DFT results

a-Al2O3 (7.2 OH/nm²), reaction O-H* + GeCl4 → O-GeCl3* + HCl, 1.11 nm² cell, gas at 10 Pa
functional: transition-state theory on r²SCAN+rVV10
remark: not checked against measurements; one patch of a glass that a learned potential made; the slab has a lower form
Arrhenius activation energy of desorption of the gaseous product (250 °C): 0.33 eV
log10 of the prefactor of desorption of the gaseous product in s⁻¹ (250 °C): 14.4
log10 of the rate constant of desorption of the gaseous product in s⁻¹ (250 °C): 11.2